DFT results

[HSE06+BSE] RbCl in No. 160: binding energy of the lowest Q = 0 exciton = 1.023 eV, EX (lowest bright state) = 4.979 eV, refractive index at 589 nm including excitonic effects = 1.694 [experimental value: RbCl (cubic, Fm-3m): refractive index = 1.493 (at 589 nm, 298 K)]
[HSE06] Cd3Zn2Se2Te3 in No. 160: E_f = -0.7 eV per atom
[HSE06] Ba2AgCuAl6 in No. 166: E_f = -0.2 eV per atom
[r²SCAN-L] Nb4VCrC2N4 in No. 8: DOS within ~0.4 eV of EF = 0.399 states/eV per atom
[r2SCAN] Ag5BiF8 in No. 12, on the lattice of Ag5InF8: lowest ω_opt(Γ) (< 0 if imaginary) = -55.33 cm^-1
[SevenNet-l3i5 (machine-learned potential)] V5Pd in No. 65, -0.75% uniaxial strain along [001]: strain energy per atom = 0.271 meV/atom, σ (uniaxial, tension positive) = -0.859 GPa
[PBEsol] AlInAsBi in Pmm2 (remark: without LO-TO splitting): highest phonon wavenumber at q = 0 (without LO–TO splitting) = 307 cm^-1
[PBEsol] TiZrZn2 in No. 225: DOS within ~0.2 eV of EF = 0.346 states/eV per atom, Voigt–Reuss–Hill shear modulus = 50.46 GPa, Hill Young's modulus EH = 133.0 GPa, second-order elastic constant C11 = 150.4 GPa, second-order elastic constant C12 = 107.9 GPa, second-order elastic constant C44 = 88.86 GPa
[PBEsol+SOC] KTaAs2 in No. 122: calculated smallest direct gap = 0.675 eV
[vdW-DF2] Li2MgSnTe4 in No. 10: E_f = -0.7 eV per atom
[optB86b-vdW] YbHgSn in P63mc, -1% biaxial strain in the (0001) plane (remark: doubtful): DOS within ~0.2 eV of EF = 0.172 states/eV per atom
[optB88-vdW] LaZnGe in No. 74 (remark: doubtful: it includes the strain energy of another functional's geometry): E_f = -0.6 eV per atom
[r2SCAN] La4Zn3Ga in No. 166: a-axis length = 5.310 Å, unit cell dimension c = 26.09 Å, mass density = 6.424 g/cm³, mean nearest-neighbour distance = 3.236 Å
[PBEsol] Hg2SiGePAs3 in P1: mean atomic volume = 24 Å^3/atom
[r2SCAN] chalcopyrite AgGaS2, +3% biaxial strain in the (110) plane, other dimensions held: lowest ω_opt(Γ) (< 0 if imaginary) = 37.39 cm^-1
[r2SCAN] BaSr2ZrAl2O9 in No. 164: E_f = -3.0 eV per atom